Computed values

We ran r²SCAN+rVV10 on melt-quenched amorphous Sb$_{29}$Te$_{71}$ (remark: a learned potential made the glass; this method failed its lab check; its conductivities tend to be low) and found that its Allen–Feldman thermal conductivity κ$_{AF}$ at T = 600 K is 0.157 W/m·K.

We ran r²SCAN+rVV10 on melt-quenched amorphous Si$_{59}$C$_{5}$N$_{36}$ (at.%, ρ = 2.618 g/cm³) (remark: a learned potential made the glass; this method failed its lab check; its conductivities tend to be low) and found that its Allen–Feldman thermal conductivity κ$_{AF}$ at T = 600 K is 1.12 W/m·K.

We ran r²SCAN+rVV10 on melt-quenched amorphous (SiO$_{2}$)$_{0.68}$(CaO)$_{0.32}$ (remark: a learned potential made the glass; this method failed its lab check; its conductivities tend to be low) and found that its Allen–Feldman thermal conductivity κ$_{AF}$ at T = 100 K is 0.447 W/m·K, its Allen–Feldman thermal conductivity κ$_{AF}$ at T = 150 K is 0.602 W/m·K, its Allen–Feldman thermal conductivity κ$_{AF}$ at T = 200 K is 0.704 W/m·K, its Allen–Feldman thermal conductivity κ$_{AF}$ at T = 250 K is 0.775 W/m·K, its Allen–Feldman thermal conductivity κ$_{AF}$ at T = 400 K is 0.899 W/m·K and its Allen–Feldman thermal conductivity κ$_{AF}$ at T = 500 K is 0.943 W/m·K.

We ran r²SCAN+rVV10 on amorphous Hf54Si39Al7 oxynitride with 50% N (remark: a learned potential made the glass; this method failed its lab check; its conductivities tend to be low) and found that its Allen–Feldman thermal conductivity κ$_{AF}$ at T = 600 K is 0.869 W/m·K.

We ran r²SCAN+rVV10 on melt-quenched amorphous (TiO$_{2}$)$_{0.468}$(Ta$_{2}$O$_{5}$)$_{0.169}$(Y$_{2}$O$_{3}$)$_{0.13}$(ZrO$_{2}$)$_{0.234}$ (remark: a learned potential made the glass; this method failed its lab check; its conductivities tend to be low) and found that its Allen–Feldman thermal conductivity κ$_{AF}$ at T = 600 K is 1.10 W/m·K.

We ran r²SCAN+rVV10 on amorphous Nb61Si26Zr13 oxide (remark: a learned potential made the glass; the cells have voids; this method failed its lab check; its conductivities tend to be low) and found that its Allen–Feldman thermal conductivity κ$_{AF}$ at T = 600 K is 0.869 W/m·K.

We ran r²SCAN+rVV10 on melt-quenched amorphous Ga$_{5}$As$_{30}$Sb$_{15}$Se$_{50}$ (remark: a learned potential made the glass; this method failed its lab check; its conductivities tend to be low) and found that its Allen–Feldman thermal conductivity κ$_{AF}$ at T = 600 K is 0.153 W/m·K.

We ran r²SCAN+rVV10 on melt-quenched amorphous Ga$_{15}$Ge$_{9}$As$_{20}$Te$_{56}$ (remark: a learned potential made the glass; this method failed its lab check; its conductivities tend to be low) and found that its Allen–Feldman thermal conductivity κ$_{AF}$ at T = 600 K is 0.133 W/m·K.

When amorphous C58H28Si14 at 1.901 g/cm³ is calculated with r²SCAN+rVV10 (remark: a learned potential made the glass; this method failed its lab check; its conductivities tend to be low), the Allen–Feldman thermal conductivity κ$_{AF}$ at T = 600 K is 1.16 W/m·K.

We ran r²SCAN+rVV10 on melt-quenched amorphous (ZnO)$_{0.69}$(WO$_{3}$)$_{0.19}$(SnO$_{2}$)$_{0.12}$ (remark: a learned potential made the glass; this method failed its lab check; its conductivities tend to be low) and found that its Allen–Feldman thermal conductivity κ$_{AF}$ at T = 600 K is 0.767 W/m·K.

When melt-quenched amorphous (HfO$_{2}$)$_{0.788}$(Nb$_{2}$O$_{5}$)$_{0.212}$ is calculated with r²SCAN+rVV10 (remark: a learned potential made the glass; this method failed its lab check; its conductivities tend to be low), the Allen–Feldman thermal conductivity κ$_{AF}$ at T = 600 K is 1.00 W/m·K.

When melt-quenched amorphous (SnO$_{2}$)$_{0.8}$(In$_{2}$O$_{3}$)$_{0.081}$(ZnO)$_{0.119}$ is calculated with r²SCAN+rVV10 (remark: a learned potential made the glass; this method failed its lab check; its conductivities tend to be low), the Allen–Feldman thermal conductivity κ$_{AF}$ at T = 100 K is 0.438 W/m·K, the Allen–Feldman thermal conductivity κ$_{AF}$ at T = 150 K is 0.586 W/m·K, the Allen–Feldman thermal conductivity κ$_{AF}$ at T = 200 K is 0.690 W/m·K, the Allen–Feldman thermal conductivity κ$_{AF}$ at T = 250 K is 0.763 W/m·K, the Allen–Feldman thermal conductivity κ$_{AF}$ at T = 400 K is 0.878 W/m·K and the Allen–Feldman thermal conductivity κ$_{AF}$ at T = 500 K is 0.913 W/m·K.

When amorphous Ge35Se36Te29 is calculated with r²SCAN+rVV10 (remark: a learned potential made the glass; this method failed its lab check; its conductivities tend to be low), the Allen–Feldman thermal conductivity κ$_{AF}$ at T = 600 K is 0.144 W/m·K.

We ran r²SCAN+rVV10 on amorphous C42N28Si25H5 at 2.903 g/cm³ (remark: a learned potential made the glass; the alloy has partly unmixed; this method failed its lab check; its conductivities tend to be low) and found that its Allen–Feldman thermal conductivity κ$_{AF}$ at T = 600 K is 1.87 W/m·K.

We ran r²SCAN+rVV10 on melt-quenched amorphous Hf$_{0.71}$Al$_{0.19}$Zr$_{0.1}$O$_{1.248}$N$_{0.438}$ (remark: a learned potential made the glass; this method failed its lab check; its conductivities tend to be low) and found that its Allen–Feldman thermal conductivity κ$_{AF}$ at T = 100 K is 0.397 W/m·K, its Allen–Feldman thermal conductivity κ$_{AF}$ at T = 150 K is 0.549 W/m·K, its Allen–Feldman thermal conductivity κ$_{AF}$ at T = 200 K is 0.669 W/m·K, its Allen–Feldman thermal conductivity κ$_{AF}$ at T = 250 K is 0.759 W/m·K, its Allen–Feldman thermal conductivity κ$_{AF}$ at T = 400 K is 0.911 W/m·K and its Allen–Feldman thermal conductivity κ$_{AF}$ at T = 500 K is 0.959 W/m·K.

We ran r²SCAN+rVV10 on melt-quenched amorphous (SiO$_{2}$)$_{0.68}$(CaO)$_{0.26}$(MgO)$_{0.06}$ (remark: a learned potential made the glass; this method failed its lab check; its conductivities tend to be low) and found that its Allen–Feldman thermal conductivity κ$_{AF}$ at T = 100 K is 0.456 W/m·K, its Allen–Feldman thermal conductivity κ$_{AF}$ at T = 150 K is 0.620 W/m·K, its Allen–Feldman thermal conductivity κ$_{AF}$ at T = 200 K is 0.730 W/m·K, its Allen–Feldman thermal conductivity κ$_{AF}$ at T = 250 K is 0.806 W/m·K, its Allen–Feldman thermal conductivity κ$_{AF}$ at T = 400 K is 0.939 W/m·K and its Allen–Feldman thermal conductivity κ$_{AF}$ at T = 500 K is 0.987 W/m·K.

We ran r²SCAN+rVV10 on melt-quenched amorphous In$_{17}$Ge$_{40}$Te$_{43}$ (remark: a learned potential made the glass; this method failed its lab check; its conductivities tend to be low) and found that its Allen–Feldman thermal conductivity κ$_{AF}$ at T = 600 K is 0.180 W/m·K.

We ran r²SCAN+rVV10 on melt-quenched amorphous (Ta$_{2}$O$_{5}$)$_{0.495}$(Al$_{2}$O$_{3}$)$_{0.162}$(Nb$_{2}$O$_{5}$)$_{0.144}$(HfO$_{2}$)$_{0.198}$ (remark: a learned potential made the glass; this method failed its lab check; its conductivities tend to be low) and found that its Allen–Feldman thermal conductivity κ$_{AF}$ at T = 100 K is 0.351 W/m·K, its Allen–Feldman thermal conductivity κ$_{AF}$ at T = 150 K is 0.478 W/m·K, its Allen–Feldman thermal conductivity κ$_{AF}$ at T = 200 K is 0.572 W/m·K, its Allen–Feldman thermal conductivity κ$_{AF}$ at T = 250 K is 0.641 W/m·K, its Allen–Feldman thermal conductivity κ$_{AF}$ at T = 400 K is 0.762 W/m·K and its Allen–Feldman thermal conductivity κ$_{AF}$ at T = 500 K is 0.803 W/m·K.

We ran r²SCAN+rVV10 on melt-quenched amorphous (HfO$_{2}$)$_{0.788}$(Sc$_{2}$O$_{3}$)$_{0.212}$ (remark: a learned potential made the glass; this method failed its lab check; its conductivities tend to be low) and found that its Allen–Feldman thermal conductivity κ$_{AF}$ at T = 600 K is 1.01 W/m·K.

When melt-quenched amorphous (SnO$_{2}$)$_{0.64}$(ZrO$_{2}$)$_{0.3}$(ZnO)$_{0.06}$ is calculated with r²SCAN+rVV10 (remark: a learned potential made the glass; this method failed its lab check; its conductivities tend to be low), the Allen–Feldman thermal conductivity κ$_{AF}$ at T = 600 K is 0.997 W/m·K.

When melt-quenched amorphous (ZnO)$_{0.7}$(SnO$_{2}$)$_{0.3}$ is calculated with r²SCAN+rVV10 (remark: a learned potential made the glass; this method failed its lab check; its conductivities tend to be low), the Allen–Feldman thermal conductivity κ$_{AF}$ at T = 100 K is 0.466 W/m·K, the Allen–Feldman thermal conductivity κ$_{AF}$ at T = 150 K is 0.605 W/m·K, the Allen–Feldman thermal conductivity κ$_{AF}$ at T = 200 K is 0.699 W/m·K, the Allen–Feldman thermal conductivity κ$_{AF}$ at T = 250 K is 0.763 W/m·K, the Allen–Feldman thermal conductivity κ$_{AF}$ at T = 400 K is 0.860 W/m·K and the Allen–Feldman thermal conductivity κ$_{AF}$ at T = 500 K is 0.889 W/m·K.

When amorphous Si57H43 at 1.769 g/cm³ is calculated with r²SCAN+rVV10 (remark: a learned potential made the glass; this method failed its lab check; its conductivities tend to be low), the Allen–Feldman thermal conductivity κ$_{AF}$ at T = 100 K is 0.261 W/m·K, the Allen–Feldman thermal conductivity κ$_{AF}$ at T = 150 K is 0.327 W/m·K, the Allen–Feldman thermal conductivity κ$_{AF}$ at T = 200 K is 0.370 W/m·K, the Allen–Feldman thermal conductivity κ$_{AF}$ at T = 250 K is 0.399 W/m·K, the Allen–Feldman thermal conductivity κ$_{AF}$ at T = 400 K is 0.442 W/m·K and the Allen–Feldman thermal conductivity κ$_{AF}$ at T = 500 K is 0.455 W/m·K.

When melt-quenched amorphous (CaO)$_{0.479}$(Al$_{2}$O$_{3}$)$_{0.198}$(SiO$_{2}$)$_{0.323}$ is calculated with r²SCAN+rVV10 (remark: a learned potential made the glass; this method failed its lab check; its conductivities tend to be low), the Allen–Feldman thermal conductivity κ$_{AF}$ at T = 600 K is 1.12 W/m·K.

When amorphous Ta31Ti27Zr27Y15 oxide is calculated with r²SCAN+rVV10 (remark: a learned potential made the glass; this method failed its lab check; its conductivities tend to be low), the Allen–Feldman thermal conductivity κ$_{AF}$ at T = 600 K is 1.04 W/m·K.